DFT results

- 4H-SiC, N$_{\mathrm{C}}$-C$_{\mathrm{Si}}$, 4H polytype, charge 0, spin 1/2, on the hexagonal site of C and the quasi-cubic site of Si, about Cs symmetry, nucleus: C with 1 C at 1.57 Å and 3 Si at 1.90 to 1.95 Å, 1.57 Å from the atom with the most spin, mean of 2 alike: HSE ¹³C isotropic hyperfine parameter a$_{iso}$ -20.8 MHz, dipolar ¹³C hyperfine coupling constant T (A∥ = a$_{iso}$ + 2T) 2.09 MHz, Voronoi spin population of the atom 0.017 electrons, atomic s spin population ρ$_s$ (PAW sphere) -0.003 electrons, l = 1 component of the spin population in the atom's PAW sphere -0.006 electrons
- cubic diamond (C), Ag$_{\mathrm{C}}$, charge -2, spin 1/2, about Cs symmetry, nucleus: C with 4 C at 1.52 to 1.55 Å, 2.31 Å from the atom with the most spin: r2SCAN on HSE06 geometries (remark: in a test radical the isotropic part was over 25% off the all-electron value) ¹³C isotropic hyperfine parameter a$_{iso}$ 32.7 MHz, dipolar ¹³C hyperfine coupling constant T (A∥ = a$_{iso}$ + 2T) 3.12 MHz
- hexagonal BN, C$_{\mathrm{N}}$-C$_{\mathrm{B}}$, at the measured lattice, charge +1, spin 1/2, about C2v symmetry, nucleus: C with 2 N at 1.36 Å and 1 C at 1.43 Å, part of the defect, 1.43 Å from the atom with the most spin: r2SCAN on HSE06 geometries (remark: in a test radical the isotropic part was over 25% off the all-electron value) ¹³C isotropic hyperfine parameter a$_{iso}$ -22.0 MHz, dipolar ¹³C hyperfine coupling constant T (A∥ = a$_{iso}$ + 2T) -0.78 MHz